First-principles data

Crystal  Symmetry  Theory  Result
YAgMo2O8  No. 119  r2SCAN + SOC  valence-band spin-splitting energy 0.00 meV; SOC-induced conduction-band spin splitting 0.00 meV
CsKZnSn  P21/m  r2SCAN shifted to the HSE06 gap  refractive index extrapolated to infinite wavelength 3.04; high-frequency dielectric constant 9.26; 589 nm refractive index 4.07; long-wavelength birefringence 0.626; double refraction for 589 nm light 1.111; direct optical absorption onset E_onset at 1 μm⁻¹ 1.32 eV